DFT results

According to r2SCAN meta-GGA, Sc4As3S [Cmmm, No. 65] has a shear modulus of 66 GPa and a Young's modulus of 160 GPa.